Simulation summary

Calculations on a C atom (in C5H5Ru; bonded to H, 2 C and Ru; one of 5 alike) of the adsorbed product of the step RuCp2 → Ru(C5H5)* + C5H5* on pristine TiN (100) facet (coverage = 0.86/nm2) with r²SCAN+rVV10 (remark: the product may have lower forms) yield a d_C-H of 1.08 Å, a shortest C-C bond distance of 1.42 Å, a largest bonded C–C distance of 1.43 Å, a d_C-Ru of 2.25 Å and a vertical offset Δz from the highest non-H atom of the pre-adsorption surface of 3.6 Å.

Calculations on a C atom (in C13H17HfO; bonded to 3 H and C; C-C 1.50 Å) of the adsorbed product of the step O-H* + Hf(MeCp)2Me(OMe) → O-Hf(MeCp)2(OMe)* + CH4 on hydroxyl-covered (0001) face of alpha-Al₂O₃ bearing 15.3 bridged OH groups per square nanometre (coverage = 0.73/nm2) with r²SCAN+rVV10 (remark: the product may have lower forms) yield a d_C-H of 1.09 Å and a vertical offset Δz from the highest non-H atom of the pre-adsorption surface of 3.3 Å.

With r²SCAN+rVV10, we obtain for a C atom (bonded to 3 H and C; one of 4 alike) of intact adsorbed SiH2(NEt2)2 on clean (001) face of TiSi₂ in the C54 structure (coverage = 0.64/nm2) (remark: the thin slab distorts; the surface is metastable, as it has a lower form; partly dissociated, with a bond stretched by over 18%) a d_C-H of 1.09 Å, a carbon–carbon bond length of 1.52 Å and a vertical offset Δz from the highest non-H atom of the pre-adsorption surface of 3.4 Å.

With r²SCAN+rVV10, we obtain for a C atom (bonded to 3 H and Pt; 5.4 Å above the adsorbate-free surface's top heavy atom) of intact adsorbed Pt(MeCp)Me3 on (111) surface of iridium with 25% of its fcc hollows occupied by oxygen in a 2×2 superstructure (coverage = 0.98/nm2) a d_C-H of 1.09 Å and a d_C-Pt of 2.05 Å.

Calculations on a surface C atom (bonded to 3 H, and to F of the adsorbate; 1.4 Å below the adsorbate-free surface's top heavy atom) beside reacted XeF2 (split into Xe (with no bond to the surface), CH3F (with CH3 from the slab, with no bond to the surface) and F (on Si)) on amorphous SiO2 with 4.1 Si-CH3 per nm² (coverage 0.69 per nm²) with r²SCAN+rVV10 (remark: one small patch, and a learned potential made the glass; other products may be lower) yield a d_C-H of 1.09 Å and a bond length between surface C and adsorbate F of 1.39 Å.

Calculations on a hydrogen–carbon defect pair (Hᵢ–C_O) in HZO (Pc) (polar orthorhombic phase, alternating Hf and Zr (001) planes, +3 charge state, 3-fold coordinated O site, C1 symmetry) with HSE06 at r²SCAN's lattice (remark: the structure may be metastable in r2SCAN) yield a d(C–H) at the defect of 1.094 Å.

With r²SCAN+rVV10, we obtain for a C atom (in C4H4S; bonded to H and C, and to 3 Mo of the surface) of reacted thiophene (rearranged) on adsorbate-free Mo (110) facet (coverage = 0.89/nm2) (remark: other products may be lower) a d_C-H of 1.15 Å, a carbon–carbon bond length of 1.44 Å, a d_min(C_ads–Mo_surf) of 2.19 Å, a largest C(adsorbate)–Mo(surface) bond distance of 2.27 Å and a vertical offset Δz from the highest non-H atom of the pre-adsorption surface of 1.5 Å.

With r²SCAN+rVV10, we obtain for a C atom (in CH3Al; bonded to 3 H and Al) of reacted AlHMe2 (split into CH4Al (on O and Ru) and CH3 (on Ru)) on 0.25 ML O(hcp)/Ru(0001)-(2×2) (coverage = 0.99/nm2) (remark: other products may be lower) a d_C-H of 1.09 Å, a d_C-Al of 1.93 Å and a vertical offset Δz from the highest non-H atom of the pre-adsorption surface of 2.8 Å.

Calculations on a C atom (bonded to H and 2 C, and to Co of the surface; C-C 1.43 to 1.44 Å, C-surface Co 2.39 Å) of intact adsorbed aniline on adsorbate-free Co (0001) facet (coverage = 1.19/nm2) with r²SCAN+rVV10 yield a d_C-H of 1.09 Å and a vertical offset Δz from the highest non-H atom of the pre-adsorption surface of 2.0 Å.

Calculations on a C atom (in C2H5Zn; bonded to 3 H and C) of reacted ZnEt2 (split into C2H5Zn (on Ge) and C2H5 (on Si)) on Si0.5Ge0.5(100)-(2×1), with one H on each dimer atom (coverage 0.82 per nm²) with r²SCAN+rVV10 (remark: one random arrangement of the alloy; other products may be lower) yield a d_C-H of 1.09 Å, a carbon–carbon bond length of 1.53 Å and a vertical offset Δz from the highest non-H atom of the pre-adsorption surface of 4.8 Å.

Calculations on a C atom (in C5H7O; bonded to 3 H and C; one of 2 alike) of reacted acetylacetone (enol) (split into C5H7O (on Ta) and OH (on Ta)) on bare cubic TaN(100), distorted (coverage 0.65 per nm²) with r²SCAN+rVV10 (remark: the thin slab distorts; the surface is metastable, as it has a lower form; other products may be lower) yield a d_C-H of 1.10 Å, a carbon–carbon bond length of 1.51 Å and a vertical offset Δz from the highest non-H atom of the pre-adsorption surface of 2.2 Å.

Calculations on a C atom (in C4H13N2Si; bonded to 3 H and N; C-N 1.49 Å; one of 3 alike) of reacted SiH(NMe2)3 (split into C4H13N2Si (on Si) and C2H6N (on Si)) on clean Si(100)-p(2×2) surface with asymmetric dimers (coverage = 0.85/nm2) with r²SCAN+rVV10 (remark: other products may be lower) yield a d_C-H of 1.09 Å and a vertical offset Δz from the highest non-H atom of the pre-adsorption surface of 2.4 Å.

Calculations on a C atom (bonded to H, 2 C and Hf; one of 5 alike) of intact adsorbed HfCp(NMe2)3 on pristine monoclinic ZrO₂(1̄11) (coverage = 0.75/nm2) with r²SCAN+rVV10 yield a d_C-H of 1.08 Å, a shortest C-C bond distance of 1.40 Å, a largest bonded C–C distance of 1.42 Å, a d_C-Hf of 2.57 Å and a vertical offset Δz from the highest non-H atom of the pre-adsorption surface of 3.1 Å.

With r²SCAN+rVV10, we obtain for a C atom (in C2H5; bonded to 2 H and C, and to Si of the surface) of reacted ZnEt2 (split into C2H5Zn (on Ni and Si) and C2H5 (on Si)) on clean (010)-oriented NiSi surface (Pnma convention, b shorter than a and c) (coverage = 0.44/nm2) (remark: the thin slab distorts; the surface is metastable, as it has a lower form; other products may be lower) a d_C-H of 1.10 Å, a carbon–carbon bond length of 1.53 Å, a C–Si(surf) bond length of 1.90 Å and a vertical offset Δz from the highest non-H atom of the pre-adsorption surface of 2.0 Å.

With r²SCAN+rVV10, we obtain for a C atom (in C9H17HfN2; bonded to H, 2 C and Hf; one of 5 alike) of the adsorbed product of the step O-H* + HfCp(NMe2)3 → O-Hf(C5H5)(NMe2)2* + HNMe2 on hydroxylated monoclinic HfO₂ (1̄11) facet with 2.3 terminal OH and 2.3 μ-OH groups per nm² (coverage = 0.76/nm2) (remark: the product may have lower forms) a d_C-H of 1.08 Å, a shortest C-C bond distance of 1.40 Å, a largest bonded C–C distance of 1.42 Å, a d_C-Hf of 2.59 Å and a vertical offset Δz from the highest non-H atom of the pre-adsorption surface of 2.9 Å.

With r²SCAN+rVV10, we obtain for a C atom (in a molecule with no bond to the surface; bonded to H and 2 O) of intact adsorbed HCOOH on a-Si₃N₄ with 4.3 NH₂/nm² and 4.3 NH/nm² (coverage = 0.86/nm2) (remark: one small patch, and a learned potential made the glass; the surface is metastable, as it has a lower form) a d_C-H of 1.11 Å, a C-O bond length (min) of 1.22 Å, a maximum C–O bond length of 1.30 Å and a vertical offset Δz from the highest non-H atom of the pre-adsorption surface of 0.1 Å.

With r²SCAN+rVV10, we obtain for a C atom (in C6H15O3Ti; bonded to H, O and 2 C; one of 2 alike) of the adsorbed product of the step O-Ti(OiPr)3* + H2O → O-Ti(OH)(OiPr)2* + iPrOH (earlier: Ti(OiPr)4 binds at O-H and loses OiPr as iPrOH) on anatase TiO₂(001) hydroxylated to 4.7 terminal OH groups/nm² (coverage = 0.78/nm2) (remark: the real surface's full reconstruction is left out; the product may have lower forms) a d_C-H of 1.09 Å, a d_C-O of 1.46 Å, a shortest C-C bond distance of 1.51 Å, a largest bonded C–C distance of 1.52 Å and a vertical offset Δz from the highest non-H atom of the pre-adsorption surface of 1.5 Å.

Calculations on a C atom (bonded to 3 H and C; one of 6 alike) of gaseous tris(diethylamido)gallium (Ga(NEt2)3) (molecule in isolation) with r²SCAN+rVV10 yield a d_C-H of 1.09 Å and a carbon–carbon bond length of 1.53 Å.

With r²SCAN+rVV10, we obtain for a C atom (in C2H6Al; bonded to 3 H and Al) of reacted AlMe2Cl (split into C2H6Al (on Al and F) and Cl (on Al)) on AlN(0001), with three F for every four top Al atoms (coverage 1.00 per nm²) (remark: the slab has an unscreened polarization field; other products may be lower) a d_C-H of 1.09 Å, a d_C-Al of 1.90 Å and a vertical offset Δz from the highest non-H atom of the pre-adsorption surface of 2.7 Å.

Calculations on a C atom (in C2H6N; bonded to 3 H and N; one of 2 alike) of the adsorbed product of the step SiMe3(NMe2) → SiMe3* + NMe2* on adsorbate-free Cu (111) facet (coverage = 1.14/nm2) with r²SCAN+rVV10 (remark: the product may have lower forms) yield a d_C-H of 1.10 Å, a d_C-N of 1.46 Å and a vertical offset Δz from the highest non-H atom of the pre-adsorption surface of 2.6 Å.

Calculations on a C atom (bonded to 3 H and S; one of 2 alike) of gaseous dimethyl disulfide (Me2S2) (molecule in isolation) with r²SCAN+rVV10 yield a d_C-H of 1.09 Å and a d_C-S of 1.81 Å.

Calculations on a C atom (bonded to H, 2 C and Co; one of 5 alike) of intact adsorbed CoCp(CO)2 on uncovered (111) face of CoSi₂ with a terminal silicon–cobalt–silicon trilayer (coverage = 0.91/nm2) with r²SCAN+rVV10 (remark: partly dissociated, with a bond stretched by over 18%) yield a d_C-H of 1.08 Å, a shortest C-C bond distance of 1.41 Å, a largest bonded C–C distance of 1.42 Å, a d_C-Co of 2.14 Å and a vertical offset Δz from the highest non-H atom of the pre-adsorption surface of 3.7 Å.

With r²SCAN+rVV10, we obtain for a C atom (bonded to H and 2 C; one of 3 alike) of gaseous tris(acetylacetonato)gallium (Ga(acac)3) (molecule in isolation) a d_C-H of 1.08 Å and a carbon–carbon bond length of 1.40 Å.

With r²SCAN+rVV10, we obtain for a C atom (bonded to 3 H and In; one of 2 alike) of gaseous isopropoxodimethylindium (InMe2(OiPr)) (molecule in isolation) a d_C-H of 1.09 Å and a d_C-In of 2.14 Å.